crystal  symmetry  system  method  remark  work function Φ [eV]
SrLaCu2Sb2  P-3m1  (11-20) surface, 6.6 Å film  r²SCAN  -  3.3
(010)-oriented orthorhombic O₄PtSn surface  Cmmm  9.9 Å thick film  r2SCAN+D3(BJ)-ATM  doubtful  6.2
GaSb  -  (100) film, about 14 Å thick  vdW-DF3-opt1  -  4.5
SSnTe₃Zr  -  2D sheet  HSE06  doubtful: this k-mesh is coarse for a metal  5.3
(010)-oriented monoclinic IrTi₄Zr surface  C2/m  4.5 Å thick film  HSE12  -  4.2
(100)-oriented orthorhombic CGeSiSn surface  Pmm2  5.4 Å thick film  PBEsol  -  4.5
SrRhGa  P4/nmm  (101) surface, 3.7 Å film  LDA  -  2.9
TaWSe4  Pmma  sheet, 2 layers  rVV10  -  5.5
(110)-oriented orthorhombic Ag₆Sn₂Zn surface  Immm  11.4 Å thick film  PBEsol  -  4.4
TiAu2  I4/mmm  (101) surface, 6.3 Å film  HSE06  -  4.6
CuScY  -  (110) surface slab, approximately 12 Å thick, indexed in the ordered unit cell, with Zn on the outermost Cu sites  BLYP  -  2.1
CuInRhZr  -  (110) surface slab, around 9 angstroms thick, outermost copper swapped out for silver  HSE06  -  4.1
Pt₂RuSc₃  -  (101̄0) surface slab, approx. thickness: 12 Å, orientation: {211} (parent cubic basis), substitution: Cu for outermost Pt  rVV10  -  3.7
TaMn2Ge  Fm-3m  (110) surface, 8.3 Å film  WC  -  4.3
Ba2IrO4  I4/mmm  (001) surface, 6.6 Å film  PBEsol  -  2.0
(110)-oriented tetragonal BiGaHf₂Pt₂ surface  I4̄2d  4.5 Å thick film  r²SCAN  -  4.1